Simulation summary

[HSE06] L12 Ni3Sn, Ag on the Ni site, 1 of 24 replaced (remark: doubtful: it includes the strain energy of another functional's geometry): substitution energy = 0.76 eV
[HSE06] Na2YBiTe4 in P2/m, Pb on the Bi site, 1 of 4 replaced (remark: doubtful: it includes the strain energy of another functional's geometry): substitution energy = 0.55 eV
[r2SCAN+SOC] Sc4PtCu2Ga in R-3m, W on the Sc site (14-fold site), 1 of 16 replaced (remark: doubtful: it includes the strain energy of another functional's geometry): substitution energy = 2.85 eV
[PET-MAD-S 1.6 (machine-learned potential)] WTiC2 in Pmm2, Zr substituting for Ti, 1 in 8: substitution energy = 0.64 eV
[PBEsol] Ba5Al6 in P-6m2, Rb on the Ba site (5-fold site), 1 of 15 replaced: substitution energy = 1.17 eV
[rev-vdW-DF2] SnGe in R-3m, Si substituting for Sn (next to 4 Ge), 1 in 16: substitution energy = 0.29 eV
[HSE06] Ba4BiSe2 in I41/amd, Zr substituting for Ba, 1 in 16: substitution energy = 3.13 eV
[AM05] La9AlSn2 in P4/mmm, As on the Sn site, 1 of 4 replaced (remark: doubtful: it includes the strain energy of another functional's geometry): substitution energy = -0.25 eV
[OFR2] HfTi2N3 in P4/nmm, S on the N site (next to 6 Ti), 1 of 24 replaced (remark: doubtful: it includes the strain energy of another functional's geometry): substitution energy = 2.33 eV
[r2SCAN] SrMg2I6, Br substituting for I (next to 2 Mg and 1 Sr) in a sheet, 1 in 18: substitution energy = -0.58 eV
[PBEsol] Sr2Pd3InGe4 in C222, Sb on the Ge site (site 2 of 3), 1 of 12 replaced: substitution energy = 0.03 eV
[PET-MAD-S 1.6 (machine-learned potential)] Ti5Ru4Ga in P4/mmm, Sn on the Ga site, 1 of 4 replaced: substitution energy = 1.14 eV
[LDA] TiSnPt2Se8 in P-1, Cl on the Se site (site 4 of 4), 1 of 16 replaced (remark: doubtful: it includes the strain energy of another functional's geometry): substitution energy = -1.10 eV
[MACE-MPA-0 (machine-learned potential)] CaMg6Cu6 in C2/m, Mn substituting for Cu (site 2 of 2), 1 in 12: substitution energy = 0.68 eV
[SevenNet-0 (machine-learned potential)] Cd6S5Se in P-4m2, In substituting for Cd (site 1 of 3), 1 in 12: substitution energy = -0.05 eV
[r2SCAN] Zr3Ta4C7 in Cm, Hf on the Zr site (site 2 of 3), 1 of 9 replaced: substitution energy = -0.16 eV